Calculations on Ta<sub>2</sub>Al (space group I4<sub>1</sub>/amd, No. 141) with r²SCAN (remark: metallic, and in good metals electrons carry most of the heat) yield a bulk over shear modulus of 2.83, a longitudinal sound speed of 4.58 km/s, a transverse sound speed of 2.25 km/s, a mean sound speed of 2.52 km/s, a Debye temperature of 291 K and a minimum lattice thermal conductivity of 0.76 W/(m K).

With r²SCAN, we obtain for PbTiO3 (space group P21/c) an electron density of states mass of 0.90 m_e, an effective density of conduction states at 300 K of 2.1e+19 per cm³, a distance to the next conduction band of 0.21 eV, a hole mass of 1.3 m_e, a hole density of states mass of 1.9 m_e and an effective density of valence states at 300 K of 6.8e+19 per cm³.

Calculations on Sr2TiRuO6 (space group Fm-3m) with HSE06 yield a calculated least direct gap of 1.47 eV.

With r²SCAN, we obtain for MgZn<sub>3</sub> (space group R-3m, No. 166) an absorption of a small sphere in water (400 to 700 nm) of 7.1 μm²/μm³ and an absorption of a small sphere in water (700 to 1350 nm) of 2.5 μm²/μm³.